According to DFT-PBEsol, TiCrN2 [R-3m] (P = 3 GPa) has a volume of 8.8 Å³ per atom.
According to SevenNet-0 (machine-learned potential), SrMgHfTiO6 [F-43m] (at 8 GPa) has a volume of 12.3 Å³ per atom.
According to DFT-PBEsol, YbSi [Cmcm] (uniaxially strained by -0.8% along [100]) has a volume of 22.2 Å³ per atom.
At the MACE-MPA-0 (machine-learned potential) level, HfVAlC [P-3m1] (25% unlike-species pairs, P-3m1 ordering) shows a volume of 14.3 Å³ per atom.